First-principles data

Within DFT-r2SCAN, tetragonal SrLaRu2Ge2 [P4mm] is found to have a volume per atom of 23 Å³/atom.
Within DFT-PBEsol, tetragonal Ca2Cu2CoO2S2 [I4/mmm] (lattice parameters set to Sr2Cu2CoO2S2 values) is found to have a N(E) within ~0.2 eV of E_F of 0.501 states/eV per atom, a DOS spin polarization near E_F of -69.90 % and a highest spin magnetic moment among all atomic sites of 1.623 μ_B.
rhombohedral NiCd6 [R-3m] was studied in DFT-r2SCAN, where its mass per unit volume equals 9.007 g cm⁻³, its average nearest-neighbor distance ⟨d_NN⟩ equals 2.798 Å, its a equals 4.748 Å, its c-axis lattice parameter equals 20.77 Å and its avg. 1NN shell distance (Cd site) equals 3.083 Å.
Within DFT (LDA), tetragonal Cs2AgPbBr5Cl [I4mm] is found to have an E_form of -1.5 eV per atom.
Li2HPS4 [P1] was studied in DFT (LDA), where its electron effective mass equals 1.11 m0.
Within PBE0, cubic Be3HgS4 [P-43m] (remark: without LO-TO splitting) is found to have a highest phonon wavenumber at q = 0 (without LO–TO splitting) of 562 cm-1.
tetragonal Ca5Ga4Sn [P4/mmm] was studied in HISS+SOC, where its N(E) within ~0.2 eV of E_F equals 0.324 states/eV per atom.
Within DFT-HSE06, LiSc2OsO6 [P21/c] (+0.5% biaxial strain in the (001) plane) is found to have a calculated bandgap of 1.9 eV.
Within HLE17, rhombohedral Ga4AlInN6 [R3] is found to have an electron effective mass of 0.20 m0.
monoclinic Pt2Co2GeSi3 [Pm] was studied in DFT-r2SCAN, where its a equals 5.311 Å, its lattice parameter b equals 3.417 Å, its c-axis lattice parameter equals 5.956 Å, its mass per unit volume equals 10.21 g cm⁻³, its average nearest-neighbor distance ⟨d_NN⟩ equals 2.320 Å and its conventional unit-cell parameter β equals 90.13 °.
Within DFT-PBEsol, orthorhombic In3As2Sb [Immm] (biaxially strained by +3% in the (001) plane) is found to have a calculated bandgap of 0.0 eV.
Cs2TiClBr5 [I4mm] was studied in TPSSh, where its calculated E_g (direct) equals 2.499 eV.
monoclinic Pb5ZnSe6 [C2/m] (uniaxial [001] strain of +3%, laterally clamped) was studied in DFT-r2SCAN, where its harmonic average of the effective mass of holes over crystal directions equals 0.349 m0, its energy relative to the unstrained structure equals 4.650 meV/atom and its stress along the uniaxial loading direction (positive for tension) equals 1.678 GPa.
Within MACE-MPA-0+D3(BJ) (machine-learned potential), tetragonal RbKCdO2 [I4mm] (biaxially strained by -3% in the (001) plane) is found to have a volume per atom of 22 Å³/atom.
HfPtO4 [C2/m] was studied in r2SCAN+rVV10 (remark: doubtful: it includes the strain energy of another functional's geometry), where its ΔE (vs. I41md phase) equals 183.9 meV/atom.
hexagonal La2Se2HF [P-6m2] was studied in BLYP, where its electron effective mass equals 0.71 m0.